Computed values

At the HSEsol level, Zr$_{2}$V$_{2}$CN [P2/m] shows a calculated E$_{gap}$ of 0.00 eV.

At the LDA level, the magnesium silver gallium telluride Mg$_{2}$AgGaTe$_{4}$ [I$\bar{4}$2m] (ε_[001] = +1.5%, uniaxial) shows a calculated E$_{gap}$ of 1.22 eV.

At the HSE06 level, the tantalum titanium silicide TaTiSi [Cmcm] shows a calculated E$_{gap}$ of 0.00 eV.

According to DD-r²SCANH, the rubidium indium bromide RbInBr$_{6}$ [P1] has a calculated E$_{gap}$ of 4.91 eV.

At the r²SCAN-L level, BiFeB$_{2}$O$_{6}$ [R$\bar{3}$] (remark: not the ground state) shows a calculated E$_{gap}$ of 0.73 eV.

At the HSE06 level, GeSi$_{5}$ [P3m1] (at a pressure of 1 GPa) shows a calculated E$_{gap}$ of 1.11 eV.

According to GW (G₀W₀@HSE06), the scandium aluminum nitride Sc$_{2}$AlN$_{3}$ [Immm] (at a pressure of 10 GPa) has a calculated E$_{gap}$ of 1.75 eV.

According to r²SCAN+rVV10, Ti3SO5 [P31m] has a calculated E$_{gap}$ of 2.37 eV.